Task: estimate the r²SCAN+rVV10 result for Cs₃AgSe (space group P2₁/m, no. 11).
Answer: energy spacing of the two uppermost valence bands 2.15 eV